DFT results

When hexagonal ReSnS2Te2 (space group P-6m2, No. 187) is calculated with PBE+D3(BJ), the heat of formation is -0.1 eV atom⁻¹.
We ran PBE on rhombohedral SnGeSSe (space group R3m, No. 160) and found that its heat of formation is -0.3 eV atom⁻¹.